DFT results

Q: What does PBEsol give for the (001) surface of Ni6AuZn5 (space group P2/m) (6.2 Å film)?
A: The density of states within about 0.2 eV of the Fermi level is 0.839 states/eV per atom.

Q: What does r²SCAN+SOC give for RhZn (space group Pm-3m)?
A: The density of states within about 0.2 eV of the Fermi level is 0.605 states/eV per atom and the mean Fermi velocity is 5.829 10⁵ m/s.

Q: What does LDA give for the (10-10) surface of IrPt2 (space group P-3m1) (16.7 Å film)?
A: The density of states within about 0.2 eV of the Fermi level is 1.481 states/eV per atom.

Q: What does HSE03 give for Al<sub>4</sub>LaNb<sub>2</sub> (space group I4/mmm)?
A: The density of states within about 0.2 eV of the Fermi level is 0.713 states/eV per atom.

Q: What does PBEsol+SOC give for the Al<sub>3</sub>Fe<sub>8</sub> (10-11) surface (space group R-3m) (thickness t = 3.4 Å)?
A: The density of states within about 0.2 eV of the Fermi level is 0.953 states/eV per atom, the largest spin moment on one atom is 2.663 μB and the largest orbital moment on one atom, in size is 0.069 μB.

Task: estimate the PBEsol result for Ir<sub>5</sub>Rh (space group Amm2).
Answer: density of states within about 0.2 eV of the Fermi level 1.213 states/eV per atom

Q: What does HISS give for the Ni<sub>7</sub>Pt<sub>5</sub> (001) surface (space group C2/m) (thickness t = 16.4 Å) (remark: doubtful: the cells may be in different spin or electronic states, so their differences needn't come from the stated change)?
A: The density of states within about 0.2 eV of the Fermi level is 0.261 states/eV per atom, the spin polarisation near the Fermi level is -22.76 % and the largest spin moment on one atom is 1.302 μB.

Task: estimate the WC result for the BaP<sub>2</sub>Pt<sub>2</sub>Y (11-20) surface (space group P-3m1) (thickness t = 6.2 Å).
Answer: density of states within about 0.2 eV of the Fermi level 0.778 states/eV per atom

Q: What does WC give for a (001) slab of In<sub>2</sub>ScZn (~7 Å thick ({0001} of the parent hexagonal lattice), outermost In replaced by Mg)?
A: The density of states within about 0.2 eV of the Fermi level is 0.756 states/eV per atom.

Q: What does MS-PBEl give for the (100) surface of In2GaTe2Se (space group Imm2) (8.4 Å film)?
A: The density of states within about 0.2 eV of the Fermi level is 0.416 states/eV per atom.

Q: What does PBEsol give for the RhSb<sub>2</sub>Ti<sub>5</sub> (101) surface (space group I4/mcm) (thickness t = 11.5 Å)?
A: The density of states within about 0.2 eV of the Fermi level is 1.319 states/eV per atom.

Q: What does HSEsol give for the AuCa<sub>4</sub>N<sub>2</sub>Sn (010) surface (space group Amm2) (thickness t = 8.7 Å)?
A: The density of states within about 0.2 eV of the Fermi level is 0.314 states/eV per atom.